First-principles data

Formula	Space group	Case	Theory	Atomic volume [Å^3/atom]
ordered Hf0.5Ti0.5O2	Pmmm	-1.2% [100] uniaxial strain	CHGNet 0.3.0 (machine-learned potential)	11.7